Simulation summary

We ran RPBE//r²SCAN+rVV10 on the etch reaction ZrF4(s) + 4 HI(g) → ZrI4(g) + 4 HF(g) of ZrF₄ bulk phase (C2/c) (remark: only r2SCAN+rVV10 has a lab check's verdict) and found that its overall reaction energy per atom removed is 1.78 eV.
When the reaction Hf* + 4 F* + 3 Al(CH3)3(g) → Hf vacancy + HfF(CH3)3(g) + 3 AlF(CH3)2(g) at a top Hf atom (originally bonded to 5 F and 1 O) on amorphous HfO₂ with 6.7 F/nm² (1.19 nm² cell) is calculated with HSE06-D3(BJ)//r²SCAN+rVV10 (remark: r2SCAN+rVV10 missed its lab check on which materials etch; one patch of a glass that a learned potential made; the surface is metastable, as it has a lower form), the overall reaction energy per atom removed is 4.72 eV.